Computed values

When a sheet of rhombohedral indium monoselenide [R3m] (2-layer) is calculated with HSE06+D3(BJ), the theoretical minimum direct band gap is 1.873 eV. In the lab, bulk InSe (rhombohedral, R3m) shows a smallest direct gap of 1.35 eV.

We ran r²SCAN on the (110) surface of CdO [Fm-3m] (9.9 Å film) and found that its nearest-neighbor distance averaged over all atoms is 2.292 angstrom, its height difference between the highest and lowest nuclei in the film is 8.193 angstrom and its min. internuclear distance is 2.264 angstrom.

When a sheet of trigonal ordered InSe0.5S0.5 [P-3m1] (2-layer) is calculated with PBE0, the electron affinity χ is 4.2 eV.

We ran GGA-PBEsol on monoclinic In3Ga3SbAs5 [Cm] and found that its shear modulus (VRH average) is 30.38 GPa, its Young's modulus (Voigt–Reuss–Hill average) is 77.58 GPa, its highest Gamma-point phonon wavenumber of the calculated cell is 242.6 1/cm, its mixing energy relative to InGaSb2 and InGaAs2 in the R3m structure is -4.906 meV/atom, its ν_VRH is 0.277 and its estimated Vickers hardness (empirical correlation) is 4.587 GPa.